{"formula": "Ca2Nd2Mn2O9", "sg": "#150", "xc": "HSE06", "remark": "4f moments left out; the magnetic order is undecided", "magnetic moment per atom [μ_B/atom]": 0.1}
{"formula": "CsNa2Th4Mg6P6N4F", "sg": "#139", "xc": "HSE06", "calculated Eg (direct) [eV]": 1.99}
{"formula": "Ti6Pd16Be7", "sg": "Fm-3m", "xc": "LDA", "volumetric mass density [g/cm³]": 9.07, "decomposition energy (negative if stable) [meV/atom]": 91, "total DOS at the Fermi energy [per eV per atom]": 0.79}
{"formula": "ScNbCo2Si2", "sg": "#31", "xc": "r2SCAN", "formation energy [eV atom⁻¹]": -0.7}